Compound; System; Method; Remark; Ru-C distance at the transition state (a bond that the reaction breaks, shortest of 4) [Å]; Ru-C distance at the transition state (a bond that the reaction breaks, longest of 4) [Å]; Lower bound on the transition state's imaginary frequency [cm-1]; Zero-point correction to the transition-state energy (relative to the separated reactants) [eV]
Ru(0001) surface with a full monolayer of hydrogen adsorbed at fcc sites; reaction Ru(dmbd)(CO)3 → Ru(CO)3* + dmbd* (Ru(dmbd)(CO)3 = tricarbonyl(2,3-dimethylbutadiene)ruthenium), 1.01 nm² cell; r2SCAN+rVV10; "crowded by its periodic images; the saddle may be that of another motion"; 4.88; 6.12; 188; -0.08